{"formula": "monoclinic ZrO2", "case": "Ca-on-Zr substitution, charge -1, spin 1/2, about C1 symmetry, nucleus: Ca with 7 O at 2.21 to 2.42 Å, part of the defect, 2.28 Å from the atom with the most spin", "xc": "DD-PBE0 on HSE06 geometries", "remark": "this charge is never the stable one", "quadrupole coupling eQVzz/h of ⁴³Ca [MHz]": -1.55, "net spin on the atom (in its Voronoi cell) [electrons]": -0.003}
{"formula": "4H-SiC", "case": "Ca-on-Si substitution, 4H polytype, charge +1, spin 3/2, on the quasi-cubic site of Si, about Cs symmetry, nucleus: Ca with 5 C at 2.24 to 2.98 Å, part of the defect, 2.25 Å from the atom with the most spin", "xc": "r²SCAN on HSE06 geometries", "remark": "a state with opposed spins is lower; the ground state is unsure", "quadrupole coupling eQVzz/h of ⁴³Ca [MHz]": -0.65, "net spin on the atom (in its Voronoi cell) [electrons]": 0.225}
{"formula": "monoclinic HfO2", "sg": "P21/c", "case": "Ca-on-Hf substitution complexed with the Cu interstitial, charge 0, spin 1/2, about C1 symmetry, nucleus: Ca with 7 O at 2.19 to 2.40 Å and 1 Cu at 2.52 Å, part of the defect, 2.52 Å from the atom with the most spin", "xc": "r²SCAN on HSE06 geometries", "quadrupole coupling eQVzz/h of ⁴³Ca [MHz]": 1.29, "net spin on the atom (in its Voronoi cell) [electrons]": -0.003}
{"formula": "cubic Y2O3", "sg": "Ia-3", "case": "Ca-on-Y substitution complexed with a Ca-on-Y substitution, charge -1, spin 1/2, on the Y site with 6 O at a mean 2.28 Å and the Y site with 6 O at a mean 2.28 Å, about C1 symmetry, nucleus: Ca with 6 O at 2.24 to 2.63 Å, part of the defect, 2.63 Å from the atom with the most spin", "xc": "PBEsol on HSE06 geometries", "remark": "this charge is never the stable one", "quadrupole coupling eQVzz/h of ⁴³Ca [MHz]": -1.77, "net spin on the atom (in its Voronoi cell) [electrons]": 0.000}
{"formula": "alpha-Al2O3", "sg": "R-3c", "case": "Ca on Al's site next to Zr on Al's site, charge +1, spin 1/2, about C1 symmetry, nucleus: Ca with 6 O at 2.06 to 2.40 Å, part of the defect, 4.08 Å from the atom with the most spin", "xc": "HSE06", "quadrupole coupling eQVzz/h of ⁴³Ca [MHz]": -5.86, "field-gradient asymmetry η": 0.54, "net spin on the atom (in its Voronoi cell) [electrons]": 0.015, "net s spin on the atom (in its PAW sphere) [electrons]": 0.004, "net p spin on the atom (in its PAW sphere) [electrons]": 0.006, "net d spin on the atom (in its PAW sphere) [electrons]": 0.009}
{"formula": "β-Ga2O3", "case": "Ca-on-Ga substitution complexed with a Ga vacancy, charge -1, spin 1/2, on the Ga site with 4 O at a mean 1.84 Å and the Ga site with 6 O at a mean 2.00 Å, about C1 symmetry, nucleus: Ca with 7 O at 2.16 to 2.83 Å, part of the defect, 2.37 Å from the atom with the most spin", "xc": "PBEsol on HSE06 geometries", "quadrupole coupling eQVzz/h of ⁴³Ca [MHz]": -4.61, "net spin on the atom (in its Voronoi cell) [electrons]": 0.002}
{"formula": "aluminum nitride AlN", "case": "Ca-on-Al substitution complexed with a Zn-on-Al substitution, charge -1, spin 1/2, about Cs symmetry, nucleus: Ca with 5 N at 2.18 to 2.89 Å, part of the defect, 2.19 Å from the atom with the most spin", "xc": "DD-PBE0 on HSE06 geometries", "quadrupole coupling eQVzz/h of ⁴³Ca [MHz]": -2.57, "net spin on the atom (in its Voronoi cell) [electrons]": 0.043}